First-principles data

a free-standing (100) film of 6 cation layers cut from monoclinic (P21/c) ZrO2, with 1 H2O taken up on each face per 28 Å² cell | r2SCAN+rVV10 (remark: not checked against measurements) | mean cation–anion bond length in cation layer 1 (numbered from the surface, average of the two faces) 2.120 Å | mean cation–anion bond length in cation layer 2 (numbered from the surface, average of the two faces) 2.142 Å | mean cation–anion bond length in cation layer 3 (numbered from the surface, average of the two faces) 2.143 Å
substrate-free HfO2 film with a thickness of 8 cation layers, cut parallel to the (110) plane of the polar Pca21 crystal, polarization along c, H2O adsorbed on both sides, 5 per side per 36 Å² surface cell | r2SCAN+rVV10 (remark: not checked against measurements; some molecules are loosely bound and turn easily; sensitive to the arrangement of H) | average bond length in cation layer 1 from the surface with the higher vacuum level 2.126 Å | average bond length in cation layer 2 from the surface with the higher vacuum level 2.121 Å | average bond length in cation layer 3 from the surface with the higher vacuum level 2.130 Å | average bond length in cation layer 4 from the surface with the higher vacuum level 2.129 Å | average bond length in cation layer 5 from the surface with the higher vacuum level 2.128 Å | average bond length in cation layer 6 from the surface with the higher vacuum level 2.129 Å
a free-standing (010) film of 12 cation layers cut from polar orthorhombic (Pca21) Hf0.5Zr0.5O2, polar axis c, Hf and Zr in alternate planes, bare | r2SCAN+rVV10 (remark: not checked against measurements) | mean cation–anion bond length in cation layer 1 (numbered from the surface, average of the two faces) 2.080 Å | mean cation–anion bond length in cation layer 2 (numbered from the surface, average of the two faces) 2.136 Å | mean cation–anion bond length in cation layer 3 (numbered from the surface, average of the two faces) 2.144 Å | mean cation–anion bond length in cation layer 4 (numbered from the surface, average of the two faces) 2.139 Å | mean cation–anion bond length in cation layer 5 (numbered from the surface, average of the two faces) 2.139 Å | mean cation–anion bond length in cation layer 6 (numbered from the surface, average of the two faces) 2.139 Å
(11-20)-cut slab of B4 (wurtzite, P63mc) ZnO with 10 cationic layers and vacuum on both sides, pristine surfaces, 2D lattice optimized, areas of the initial as-cut cell | r2SCAN+rVV10 (remark: not checked against measurements) | mean cation–anion bond length in cation layer 1 (numbered from the surface, average of the two faces) 1.890 Å | mean cation–anion bond length in cation layer 2 (numbered from the surface, average of the two faces) 1.968 Å | mean cation–anion bond length in cation layer 3 (numbered from the surface, average of the two faces) 1.975 Å | mean cation–anion bond length in cation layer 4 (numbered from the surface, average of the two faces) 1.972 Å | mean cation–anion bond length in cation layer 5 (numbered from the surface, average of the two faces) 1.971 Å
(10-10)-cut slab of B4 (wurtzite, P63mc) AlN with 6 cationic layers and vacuum on both sides, pristine surfaces, ε_biaxial = +2% | r2SCAN+rVV10 (remark: not checked against measurements) | mean cation–anion bond length in cation layer 1 (numbered from the surface, average of the two faces) 1.837 Å | mean cation–anion bond length in cation layer 2 (numbered from the surface, average of the two faces) 1.891 Å | mean cation–anion bond length in cation layer 3 (numbered from the surface, average of the two faces) 1.906 Å
free-standing β-Ga2O3 (-201) slab (C2/m phase) with 4 cation layers, indices defined for lattice constants 12.2, 3.0, 5.8 Å, nothing adsorbed | r2SCAN+rVV10 (remark: not checked against measurements; the film left that phase as it relaxed, and what it became depends on the search) | mean cation–anion bond length in cation layer 1 (numbered from the surface, average of the two faces) 1.910 Å | mean cation–anion bond length in cation layer 2 (numbered from the surface, average of the two faces) 1.925 Å